* Cd2Mn3O8 in C2/m, monoclinic: r2SCAN+U stiffness matrix element C44 84.6 GPa, stiffness matrix element C55 53.9 GPa, stiffness matrix element C66 29.1 GPa, stiffness matrix element C15 3.6 GPa, stiffness matrix element C25 -2.2 GPa, stiffness matrix element C35 -35.0 GPa
* Sc5Rh4Cu in P4/mmm: r²SCAN unscreened Drude plasma energy 4.49 eV, minimum unscreened plasma energy over polarizations 4.37 eV, energy of the lowest-lying plasmon 11.47 eV, localised surface plasmon Q factor (−ε1/ε2) for 633 nm light 0.72, solar absorptance at zero transmittance 40 %, T_vis of a 10 nm film 48 %